First-principles data

Si₀.₀₇₁Ge₀.₉₂₉O₂ (space group P4₂/mnm, #136), random substitutional alloy | HSE | calculated band gap with spin-orbit coupling: 3.92 eV | calculated gap bowing: 1.55 eV
Sc₂Te₁.₁₂₅S₁.₈₇₅ (space group Fddd, #70), random substitutional alloy | HSE | calculated band gap with spin-orbit coupling: 0.92 eV | calculated least direct gap: 1.12 eV | calculated gap bowing: 1.33 eV | bowing with spin-orbit coupling: 1.55 eV
Hf₀.₃₇₅Ti₀.₆₂₅O₂ (space group Pbca, #61), random substitutional alloy | HSE | calculated band gap with spin-orbit coupling: 4.21 eV | calculated gap bowing: 2.04 eV
Zn₀.₇₅Mg₀.₂₅SiN₂ (space group Pna2₁, #33), random substitutional alloy | HSE | calculated band gap with spin-orbit coupling: 4.97 eV | calculated least direct gap: 5.41 eV | calculated gap bowing: 0.30 eV